First-principles data

## AgCr₂O₈Sc(100) slab [I4̄m2], top layer O, then O and AgScCr₂O₄, from the bulk band edges
hybrid DFT (HSE06) results
electron affinity χ: 5.47 eV

## NdP₂S₇Tl(010) slab [P2₁/c], top layer S, then TlS, from the bulk band edges
hybrid DFT (HSE06) results
remark: 4f levels left out
electron affinity χ: 3.04 eV

## trigonal selenium(112̄0) slab [P3₁21], top layer Se, then 2 Se, from the bulk band edges
r²SCAN+rVV10 results
electron affinity χ: 4.30 eV
observed: Se (P3121): electron affinity 3.7 eV

## AlBa₂BiS₅(010) slab [Cmc2₁], top layer S, then S, from the bulk band edges
r²SCAN+rVV10 results
electron affinity χ: 4.01 eV